DFT results

regular O atom (as a self-trapping site) near the interface of amorphous HfO2 on amorphous In3GaZn2O8, 5.3 Å into the amorphous HfO2 from interface 2, at a site bonded to 2 Hf | HSE06 (remark: one site in one model; the carrier is trapped on other atoms nearby; this method missed its lab check) | isotropic O-17 hyperfine coupling constant of the atom with the largest spin density, charge state +1 -45.6 MHz
a Ga vacancy with added 2 H near the interface of amorphous SiO2 on amorphous InGaZnO4 (model 2), 2.4 Å into the amorphous InGaZnO4 from interface 1 | HSE06 (remark: one site in one model; this method missed its lab check) | isotropic O-17 hyperfine coupling constant of the atom with the largest spin density, charge state 0 -35.4 MHz
interstitial O near the interface of amorphous HfO2 on amorphous InGaZnO4, 1.4 Å into the amorphous InGaZnO4 from interface 1, bonded to 1 O at charge +2, bonded to 1 Ga + 3 Zn at charge -2 | HSE06 (remark: one site in one model; this method missed its lab check) | isotropic O-17 hyperfine coupling constant of the atom with the largest spin density, charge state +1 -49.1 MHz
oxygen interstitial close to the amorphous Al2O3/amorphous InGaZn4O7 interface, 1.4 Å into the amorphous Al2O3 from interface 2, bonded to 2 Al + 1 In at charge +1, bonded to 2 Al + 1 In at charge -2 | HSE06 (remark: one site in one model; the defect moves or rebonds away from this site; its depth differs with its charge; this method missed its lab check) | isotropic O-17 hyperfine coupling constant of the atom with the largest spin density, charge state -1 -46.2 MHz